DFT results

According to r2SCAN-D4//PBE0-D3(BJ), the gas-phase reaction Hf(OiPr)4 + HF → HfF(OiPr)3 + iPrOH (remark: not checked against measurements) has a ΔH_rxn at 298 K of -50.4 kJ/mol.

According to ωB97M(2)//PBE0-D3(BJ), the gas-phase reaction AlF3 → AlF2 + F (remark: not checked against measurements) has a Δ_rH(298 K) of 632.5 kJ/mol.

At the optB88-vdW//PBE0-D3(BJ) level, the gas-phase reaction Pt(CH3)3Cp → Pt(CH3)3 + Cp (remark: not checked against measurements) shows a Δ_rH(298 K) of 272.7 kJ/mol.

According to r2SCAN-D4//ωB97X-D3(BJ), the gas-phase ligand exchange WH2Cp2 + AlCl3 → WH2CpCl + AlCpCl2 (remark: not checked against measurements) has a Δ_rH(298 K) of 159.1 kJ/mol.

According to ωB97M-V//ωB97X-D3(BJ), the vapor-phase conversion of Mo(C6H6)(CO)2 into MoH(C6H6)(SiH3)(CO)2 via SiH4 oxidative addition (remark: this method missed its lab check on transition metals' reaction enthalpies; the bond is only partly broken in the product) has a Δ_rH(298 K) of -128.8 kJ/mol, a Gibbs free energy of reaction at 100 °C and 1 bar of -73.8 kJ/mol, a Gibbs free energy of reaction at 200 °C and 1 bar of -59.0 kJ/mol, a Gibbs free energy of reaction at 300 °C and 1 bar of -44.3 kJ/mol and a Gibbs free energy of reaction at 400 °C and 1 bar of -29.8 kJ/mol.

At the r2SCAN-D4//ωB97X-D3(BJ) level, the gas-phase oxidative addition Pt(CH3)2(cod) + HI → PtH(CH3)2(cod)I (cod: 1,5-cyclooctadiene) (remark: the same calculation in ωB97M-V missed its lab check on transition metals' reaction enthalpies; a species has a lower, rearranged form; the path may end in a higher isomer of the product) shows a Δ_rH(298 K) of -37.4 kJ/mol.

According to optB88-vdW//PBE0-D3(BJ), the gas-phase reaction Ru(cod)(CO)3 → Ru(CO)3 + cod (cod: 1,5-cyclooctadiene) (remark: not checked against measurements) has a Δ_rH(298 K) of 229.9 kJ/mol.

According to PW6B95-D3(BJ)//ωB97X-D3(BJ), gas-phase ligand exchange between Al(CH3)2Cl and BH3 to form AlH(CH3)Cl and BH2CH3 (remark: not checked against measurements) has a Δ_rH(298 K) of -9.2 kJ/mol.